| Compound | Symmetry | Case | Method | Remark | Surface energy γ [J m-2] |
|---|---|---|---|---|---|
| Cd5ZnTe6 (10-10) | P31m, trigonal | 13.6 Å film | MACE-MPA-0 (machine-learned potential) | - | 0.15 |
| Cr2Fe5 (101) | I4/mmm, tetragonal | 8.4 Å film | PET-OMat-S (machine-learned potential) | - | 2.85 |
| ZrRhAs (010) | Pnma, orthorhombic | 3.9 Å film | r2SCAN | - | 1.79 |
| ZrCoGe (010) | Pnma, orthorhombic | 3.9 Å film | r2SCAN | - | 2.14 |
| Fe2Al (001) | I4_1/amd, tetragonal | 5.6 Å film | PET-OMat-S (machine-learned potential) | - | 1.62 |
| Ba4LaO5 | I4 | (100) surface, 17.1 Å film | vdW-DF3-opt1 | doubtful: it includes the strain energy of another functional's geometry | 0.74 |
| La6Co2Pd (11-20) | P-31m, trigonal | 7.0 Å film | PBEsol | - | 0.91 |
| FrSeO2F (010) | P2_1/m, monoclinic | 13.2 Å film | PBEsol | - | 0.18 |
| ordered CdSe0.75Te0.25 (11-20) | R3m, rhombohedral | 4.4 Å film | HSE06 | - | 0.22 |
| RuIr3 | P63/mmc | (0001) surface, 10.9 Å film | r2SCAN | - | 2.54 |
| ordered AlAs0.6Sb0.4 (11-20) | R3m, rhombohedral | 6.2 Å film | r2SCAN | - | 0.74 |
| La2GaN3 (001) | C2/c, monoclinic | 11.9 Å film | PBEsol | - | 1.34 |